Computed values

| Compound | Case | Functional | Remark | Thermochemical threshold energy at 0 K [eV] |
|---|---|---|---|---|
| the gas-phase dissociative electron attachment e⁻ + N2H → N2 + H⁻ | parent molecule: diazenyl radical | ωB97M-V//ωB97X-D3(BJ) | not checked against measurements; the neutral has a lower form | -1.05 |